| Compound | Space group | System | Theory | Remark | Highest phonon wavenumber at q = 0 (without LO–TO splitting) [cm⁻¹] |
|---|---|---|---|---|---|
| YNi4In | F-43m, cubic | - | PBEsol | without LO-TO splitting | 303 |
| AuPS2 | Pm, monoclinic | under biaxial strain of +2% in the (100) plane | rev-vdW-DF2 | without LO-TO splitting | 552 |
| CsLi2TeCl | I4mm, tetragonal | - | PBEsol | without LO-TO splitting | 379 |
| LaRu2Zn3 | P6/mmm, hexagonal | - | SevenNet-l3i5 (machine-learned potential) | without LO-TO splitting | 250 |
| Cd2MgZn3Se6 | P1, triclinic | fixed Cd2MgZn3S6 cell | PBEsol | without LO-TO splitting | 377 |
| LaZnPO | R-3m, rhombohedral | uniaxially strained by -4.5% along [11-20], zero transverse strain | HSE06 | without LO-TO splitting | 427 |
| V2TaNbC4 | Pmmm, orthorhombic | - | PBEsol | without LO-TO splitting | 765 |
| Pd8Te | I4/mmm, tetragonal | uniaxially strained by +2% along [001], zero transverse strain | PET-OMat-S (machine-learned potential) | without LO-TO splitting | 171 |